Pb2Bi2Se5 [P-3m1]
functional: vdW-DF-cx
magnetization M: 0.0 Bohr magnetons per atom

frohbergite (iron ditelluride), (210) slab, non-spin-polarized
functional: r2SCAN
surface energy γ: 1.0 J/m^2

ordered Mg₀.₇₅Zn₀.₂₅O [No. 8]
functional: r2SCAN+rVV10
magnetization M: 0.0 Bohr magnetons per atom

AgMgGaSe3 [I-42d]
functional: r2SCAN+rVV10
crystallographic density Dx: 4.87 g/cm3
energy relative to competing phases: 19 meV per atom
cohesive energy (E_coh): 3.50 eV/atom

KSc(CO₃)₂ [No. 148]
functional: HSE06
calculated minimum direct band gap: 5.80 eV

MgTaRu2 [Fm-3m]
functional: r2SCAN
highest zone-centre vibrational wavenumber excluding the longitudinal-optical (LO) shift: 333 cm-1
lowest optical phonon frequency: 150 cm-1
RMS phonon frequency: 205 cm-1

SrPt₂As₂ [No. 14], element: Sr
functional: a learned potential, harmonic, on a structure that the potential relaxed and DFT didn't
lowest zone-center optical phonon frequency (MLIP, imaginary shown as negative): 48 cm-1
highest zone-centre mode wavenumber from an ML force field neglecting LO/TO splitting: 237 cm-1
minimum phonon frequency over cell-doubling q-points with a machine-learned interatomic potential (negative values denote imaginary frequencies): 32 cm-1
wavenumber of the largest imaginary mode from a machine-learned force field (written as negative, 0 if absent): 0 cm-1
maximum phonon frequency (machine-learning potential): 244 cm-1
MLIP-predicted mean phonon wavenumber: 131 cm-1

Sc6Fe2Cd [Immm]
functional: r2SCAN
mean screening shift of the Sc 2p3/2 core level: -0.16 eV

In4Se3S [P63mc]
functional: phonons at Γ and the response to a field (r2SCAN)
ε_static as supplied to AMSET: 8.9
effective polar optical phonon energy ħω_po: 29 meV

Hf₂Pt [No. 139]
functional: G₀W₀@r2SCAN
G0W0 quasiparticle lifetime of electrons 2 eV above the Fermi level: 9.2 fs
G0W0 electron inelastic mean free path at 2 eV: 3.3 nm
G0W0 electron inelastic mean free path at 5 eV: 0.8 nm
G0W0 hole lifetime at 2 eV: 3.2 fs
inelastic mean free path (IMFP) of 2 eV holes from G₀W₀: 1.4 nm

LuCuO3 [Pnma]
functional: strained cells' levels (r2SCAN, without spin-orbit coupling)
electron deformation potential: 1.5 eV

CaHgO₂ [No. 166], (011̄2) slab
functional: r2SCAN
ionization potential: 5.4 eV

Ti₂ZnN MAX phase, spin-orbit: if heavy
functional: r2SCAN
lowest principal value of ρe-ph at 300 K from r2SCAN with any correction for spin-orbit interaction: 28.46 μΩ·cm
resistivity anisotropy ρ_max/ρ_min (r2SCAN, with any spin-orbit correction): 2.20
Ziman resistivity ρe-ph at T = 77 K: 5.41 μΩ·cm
temperature coefficient of the phonon-limited resistivity at 300 K (r2SCAN, with any spin-orbit correction): 0.384 % per K
r2SCAN Drude scattering time τ of electrons at 300 K, including any SOC correction: 10.6 fs
Drude plasma frequency from r2SCAN, SOC-corrected where applicable: 3.65 eV

Sc4GeSe2 [Cmcm]
functional: r2SCAN
heat of formation: -1.3 eV/atom

Ni₃Sn [No. 59]
functional: r2SCAN
heat of formation: -0.1 eV/atom
observed: Ni3Sn (LT, P63/mmc): formation enthalpy = -99.6 kJ/mol (298 K, nominal composition Ni0.74Sn0.26, tin solution calorimetry)

ZnIn₂SnP₄ [No. 121]
functional: strained cells' stresses (r2SCAN+rVV10)
longitudinal elastic constant cl (input to AMSET): 124 GPa